First-principles data

When the (001) surface of NaReO4 (space group I41/a) (8.7 Å film) is calculated with DFT-PBEsol, the ionization potential is 8.05 eV.
When a NiMoO$_4$(110) slab (space group Cmcm) (thickness t = 14.1 Å) is calculated with HISS, the magnetization M is 0.33 μB per atom.
We ran DFT-PBEsol on Ti$_4$MoAl$_3$ (space group P4/mmm) and found that its DOS near E$_F$ (about ±0.4 eV) is 0.783 states/eV per atom.
We ran DFT-HSE06 on a PtGaGe(110) slab (space group F-43m) (thickness t = 6.3 Å) and found that its workfunction is 4.67 eV.
When Zn on the Cu site in Ti$_5$CuSb$_2$ (space group C2/c) (1/4 substitution) is calculated with r²SCAN+rVV10, the substitution energy E$_{sub}$ is -0.47 eV.
We ran DFT-r2SCAN on the (11-20) surface of LiCrSe2 (space group R-3m) (11.0 Å film) and found that its surface formation energy is 0.86 J/m².
When a Cr$_2$C(11-20) slab (space group R-3m) (thickness t = 4.1 Å) is calculated with DFT-HSE06, the calculated electronic band gap is 0.00 eV.
When Hf$_3$Mn$_3$GaSb$_2$ (space group P-62m) is calculated with rev-vdW-DF2 (remark: doubtful: it includes the strain energy of another functional's geometry), the E$_{form}$ is 0.00 eV/atom.
When a Mn$_2$Ga$_2$Si(0001) slab (space group P-3m1) (thickness t = 14.9 Å) is calculated with DFT-r2SCAN, the ⟨d$_{NN}$⟩ is 2.472 angstrom, the film thickness (nucleus to nucleus) is 14.02 angstrom and the minimum distance between any two atoms is 2.362 angstrom.
We ran DFT-HSE06 on a neutral Pd-on-Fe antisite in Fe2RhPd (space group P4/mmm) (32-atom cell) (remark: doubtful: the cells may be in different spin or electronic states, so their differences needn't come from the stated change) and found that its DOS near E$_F$ (about ±0.4 eV) is 0.309 states/eV per atom, its spin polarization near E$_F$ is -2.13 % and its total spin moment m$_s$ of the cell is 3.96 μ_B.
We ran DFT-r2SCAN on a CrAg$_8$(001) slab (space group I4/mmm) (thickness t = 8.1 Å) and found that its ⟨d$_{NN}$⟩ is 2.860 angstrom, its film thickness (nucleus to nucleus) is 6.118 angstrom and its minimum distance between any two atoms is 2.850 angstrom.
When Ca on the Fe site (next to 4 Fe and 4 Ga) in D03 Fe$_3$Ga (1/24 substitution) is calculated with MS-B86bl (remark: doubtful), the total spin moment m$_s$ of the cell is 52.62 μ_B.
We ran optB88-vdW on a neutral In-on-Pt antisite in Pt3In8Ga (space group Pm-3m) (24-atom cell) and found that its DOS near E$_F$ (about ±0.4 eV) is 0.320 states/eV per atom.
When a Sc$_3$SiSe$_2$(100) slab (space group Immm) (thickness t = 7.6 Å) is calculated with DFT (LDA) (remark: doubtful: it includes the strain energy of another functional's geometry), the surface formation energy is 1.36 J/m².
When LaY$_2$Li$_2$Ag (space group I4mm) is calculated with DFT-PBEsol, the cell volume per atom is 24.9 Å3/atom.
When Y on the Ru site in FeSi-type RuSi (space group P2$_1$3) (1/16 substitution) is calculated with DFT-r2SCAN, the lattice parameter a is 4.754 angstrom, the ⟨d$_{NN}$⟩ (dopant site, 13-fold coordination) is 2.816 angstrom and the lattice volume change on a per-atom basis is 2.889 %.
We ran DFT-r2SCAN on SiSn (space group P2/m) and found that its DOS near E$_F$ (about ±0.4 eV) is 0.105 states/eV per atom.
We ran PET-OMat-S (machine-learned potential) on a neutral C interstitial in CaPtSn (space group P31m) (27-atom cell, from the pure elements) and found that its energy of formation is 2.46 eV.
We ran rev-vdW-DF2 on Se substituting for Cu in SrCu2O2 (space group Fddd) (1 in 12) and found that its total spin moment m$_s$ of the cell is 0.947 μ_B and its largest single-site spin moment (m$_{max}$) is 0.249 μ_B.
We ran r²SCAN+SOC on S on the Te site (site 4 of 4) in PtPd$_3$Te$_8$ (space group P-3m1) (12.5% S doping) and found that its DOS near E$_F$ (about ±0.4 eV) is 0.443 states/eV per atom.
When Sr3CoRuO6 (space group R-3c) is calculated with vdW-DF-C09, the calculated energy gap between occupied and unoccupied states is 0.000 eV.
When neutral Ti on the Hf site in HfTiGe (space group P4/nmm) (vs. pure elements, 24 atoms/cell) is calculated with PET-OMat-S (machine-learned potential), the energy of formation is 0.33 eV.
We ran DFT-HSE06 on Sc substituting for In (site 2 of 3) in InGaN2 (space group Pm) (1 in 6) and found that its substitution energy E$_{sub}$ is -3.60 eV.
When HfZrTa$_4$Al$_2$C$_8$ (space group P1) is calculated with DFT-PBEsol, the calculated electronic band gap is 0.00 eV.
We ran DFT-PBEsol on a neutral N interstitial in VNi2Ga (space group P63/mmc) (32-atom cell, from the pure elements) and found that its energy of formation is -0.63 eV.
When As on the S site in BaIn$_2$S$_2$Se$_2$ (space group Cccm) (1/8 substitution) is calculated with DFT-PBEsol, the substitution energy E$_{sub}$ is 2.29 eV.
We ran r²SCAN+SOC on a neutral missing Ru atom in ScRu$_2$Ge$_2$ (space group I4/mmm) (25-site supercell) and found that its DOS near E$_F$ (about ±0.4 eV) is 0.568 states/eV per atom.
When MnV$_4$PtC$_2$ (space group Immm) is calculated with DFT-r2SCAN, the cell volume per atom is 11.1 Å3/atom.
When the (101) surface of TaV4Mo5 (space group P4/mmm) (9.0 Å film) is calculated with DFT-HSE06 (remark: doubtful: it includes the strain energy of another functional's geometry), the surface formation energy is 3.17 J/m².
We ran MACE-MPA-0 (machine-learned potential) on Ba on the Sr site in orthorhombic perovskite SrHfO$_3$ (space group Pnma) (1/8 substitution) and found that its substitution energy E$_{sub}$ is 0.39 eV.
When a thin film exposing the (110) face of MgPdAuZn (approximately 13 Å thick, with Cu on the outermost Au sites) is calculated with DFT-PBEsol, the DOS near E$_F$ (about ±0.2 eV) is 0.396 states/eV per atom.
When Bi on the Sn site in NbV$_2$Sn$_2$S$_{10}$ (space group P-3m1) (1/6 substitution) is calculated with PBEsol+DMFT, the maximum PM-phase persistent d-shell moment is 1.176 μ_B and the largest instantaneous d-shell magnetic moment is 2.030 μ_B.